DFT results

Formula & Symmetry & Theory & Remark & top zone-centre optical mode [cm⁻¹] \\
\hline
MgPd6In & P4/mmm & HSE06 & without LO-TO splitting & 238 \\